{"formula": "KZnF3(110)/BaSnO3(110) heterojunction, lattice match 2", "xc": "r2SCAN+rVV10 with HSE06 band edges", "valence-band offset (film minus the substrate) [eV]": -1.22, "conduction-band offset (film minus the substrate) [eV]": 2.57}
{"formula": "YVO4(100)/cubic HfO2(111) heterojunction", "xc": "r2SCAN+rVV10 with HSE06 band edges", "valence-band offset (film minus the substrate) [eV]": -0.493, "conduction-band offset (film minus the substrate) [eV]": -1.47}
{"formula": "NaF(100)/Ar(100) heterojunction", "xc": "r2SCAN+rVV10 with HSE06 band edges", "valence-band offset (film minus the substrate) [eV]": 2.63, "conduction-band offset (film minus the substrate) [eV]": 1.05}
{"formula": "ZnRh2O4(110)/AlInAs2(112) [zincblende (110)] heterojunction", "xc": "r2SCAN+rVV10 with HSE06 band edges", "valence-band offset (film minus the substrate) [eV]": -1.30, "conduction-band offset (film minus the substrate) [eV]": 0.239}
{"formula": "F-43m ScPdSb(110) on I-42m Cu2HgGeS4(110)", "xc": "r2SCAN+rVV10 with HSE06 band edges", "valence-band offset (film minus the substrate) [eV]": 0.810, "conduction-band offset (film minus the substrate) [eV]": 0.127}
{"formula": "Fe2O3(0001)/Na2Te(111) heterojunction", "xc": "r2SCAN+rVV10 with HSE06 band edges", "valence-band offset (film minus the substrate) [eV]": -0.466, "conduction-band offset (film minus the substrate) [eV]": 0.257}
{"formula": "LaLuO3(100)/ZnSe(110) heterojunction", "xc": "r2SCAN+rVV10 with HSE06 band edges", "valence-band offset (film minus the substrate) [eV]": -1.57, "conduction-band offset (film minus the substrate) [eV]": 2.65}
{"formula": "NaMgF3(001)/La2Si2O7(011) heterojunction", "xc": "r2SCAN+rVV10 with HSE06 band edges", "valence-band offset (film minus the substrate) [eV]": -2.45, "conduction-band offset (film minus the substrate) [eV]": 0.212}
{"formula": "MgAl2O4(110)/ZnCr2O4(110) heterojunction, lattice match 2", "xc": "r2SCAN+rVV10 with HSE06 band edges", "valence-band offset (film minus the substrate) [eV]": -1.74, "conduction-band offset (film minus the substrate) [eV]": 1.28}
{"formula": "AlSb(110)/ScAuSn(110) heterojunction", "xc": "r2SCAN+rVV10 with HSE06 band edges", "valence-band offset (film minus the substrate) [eV]": -1.22, "conduction-band offset (film minus the substrate) [eV]": 0.174}
{"formula": "RbBr(100)/Ca2V2O7(100) heterojunction", "xc": "r2SCAN+rVV10 with HSE06 band edges", "valence-band offset (film minus the substrate) [eV]": 0.859, "conduction-band offset (film minus the substrate) [eV]": 1.71}
{"formula": "ZnF2(100)/ZrSiO4(110) heterojunction, lattice match 2", "xc": "r2SCAN+rVV10 with HSE06 band edges", "valence-band offset (film minus the substrate) [eV]": -1.33, "conduction-band offset (film minus the substrate) [eV]": -1.67}
{"formula": "CuAlS2(110)/CdTe(110) heterojunction", "xc": "r2SCAN+rVV10 with HSE06 band edges", "valence-band offset (film minus the substrate) [eV]": -0.622, "conduction-band offset (film minus the substrate) [eV]": 1.22}
{"formula": "NaMgF3(001)/trigonal Si3N4(10-10) heterojunction", "xc": "r2SCAN+rVV10 with HSE06 band edges", "valence-band offset (film minus the substrate) [eV]": -5.46, "conduction-band offset (film minus the substrate) [eV]": -1.99}
{"formula": "F-43m BeSe(110) on Ima2 Ca2Al2O5(010)", "xc": "r2SCAN+rVV10 with HSE06 band edges", "valence-band offset (film minus the substrate) [eV]": 2.19, "conduction-band offset (film minus the substrate) [eV]": 0.236}
{"formula": "CsF(100)/Cu2HgSiTe4(001) heterojunction", "xc": "r2SCAN+rVV10 with HSE06 band edges", "valence-band offset (film minus the substrate) [eV]": -3.88, "conduction-band offset (film minus the substrate) [eV]": 2.77}
{"formula": "HfSiO4(100)/TiO2(110) (P4_2/mnm) heterojunction", "xc": "r2SCAN+rVV10 with HSE06 band edges", "valence-band offset (film minus the substrate) [eV]": -1.63, "conduction-band offset (film minus the substrate) [eV]": 2.29}
{"formula": "Ge4As2Te7(0001)/RbHoSe2(0001) heterojunction", "xc": "r2SCAN+rVV10 with HSE06 band edges", "remark": "4f levels left out", "valence-band offset (film minus the substrate) [eV]": -0.343}
{"formula": "cubic CuI(110)/Zn2SnO4(010) [spinel (110)] heterojunction", "xc": "r2SCAN+rVV10 with HSE06 band edges", "valence-band offset (film minus the substrate) [eV]": 1.97, "conduction-band offset (film minus the substrate) [eV]": 1.71}
{"formula": "BaTiSi3O9(0001)/GeSb2Te4(0001) heterojunction", "xc": "r2SCAN+rVV10 with HSE06 band edges", "valence-band offset (film minus the substrate) [eV]": -3.31, "conduction-band offset (film minus the substrate) [eV]": 1.53}
{"formula": "NaBr(100)/ZnAl2O4(100) heterojunction", "xc": "r2SCAN+rVV10 with HSE06 band edges", "valence-band offset (film minus the substrate) [eV]": 0.918, "conduction-band offset (film minus the substrate) [eV]": 0.216}
{"formula": "BaHI(001)/Si(111) heterojunction", "xc": "r2SCAN+rVV10 with HSE06 band edges", "valence-band offset (film minus the substrate) [eV]": -1.53, "conduction-band offset (film minus the substrate) [eV]": 0.850}
{"formula": "I41/a SrWO4(001) on I-42d CaGeN2(001)", "xc": "r2SCAN+rVV10 with HSE06 band edges", "valence-band offset (film minus the substrate) [eV]": -3.07, "conduction-band offset (film minus the substrate) [eV]": -1.13}
{"formula": "cubic ZnS(100)/SrBi2Ta2O9(100) heterojunction", "xc": "r2SCAN+rVV10 with HSE06 band edges", "valence-band offset (film minus the substrate) [eV]": 1.39, "conduction-band offset (film minus the substrate) [eV]": 1.06}